First-principles data

wurtzite aluminium nitride (P63mc), W_{Al} defect, charge +1, spin 1, about C3v symmetry, nucleus: Al with 4 N at 1.86 to 1.92 Å, 2.96 Å from the atom with the most spin, mean of 3 alike | PBEsol on HSE06 geometries | quadrupole coupling eQVzz/h of ²⁷Al 6.01 MHz | net spin on the atom (in its Voronoi cell) 0.019 electrons
α-Al2O3 (R-3c), N on O's site next to Zn on Al's site, charge 0, spin 1, about C1 symmetry, nucleus: Al with 5 O at 1.84 to 1.96 Å and 1 N at 1.94 Å, 1.94 Å from the atom with the most spin | DD-PBE0 on HSE06 geometries | quadrupole coupling eQVzz/h of ²⁷Al -2.37 MHz | net spin on the atom (in its Voronoi cell) 0.007 electrons